Computed values

When HfSc5Au8 in Cmmm is calculated with r²SCAN+SOC (remark: doubtful: it includes the strain energy of another functional's geometry), the Sc3Au4–Hf3Au4 mixing energy (I4/mmm endmembers as reference) is 23.65 meV atom⁻¹.

When Hf3Sc3Au8 in Amm2 is calculated with r²SCAN+SOC (remark: doubtful: it includes the strain energy of another functional's geometry), the Sc3Au4–Hf3Au4 mixing energy (I4/mmm endmembers as reference) is 21.01 meV atom⁻¹.